DFT results

When Y4SiTe2Se (#10) is calculated with DFT-HSE06, the theoretical Eg is 0.0 eV.
We ran DFT-r2SCAN on the Ti-Pt-Cu compound TiPtCu (#63) and found that its average Bader volume per Ti atom is 9.3 Å^3, its average Bader volume per Pt atom is 20.5 Å^3 and its average Bader volume per Cu atom is 12.7 Å^3.
When Sr2OTe (#63) is calculated with r2SCAN+rVV10, the VB1–VB2 splitting is 0.43 eV.
When HfZrAs2S2 (#44) is calculated with DFT-r2SCAN, the plasma frequency is 1.84 eV, the rms band velocity at the Fermi level is 3.65 ×10⁵ m/s, the product of electrical resistivity ρ and carrier mean free path λ is 59.9 ×10⁻¹⁶ Ω m², the smallest intraband plasma frequency is 0.87 eV, the maximum plasma energy ħω_p is 2.88 eV and the best-axis ρλ is 26.1 ×10⁻¹⁶ Ω m².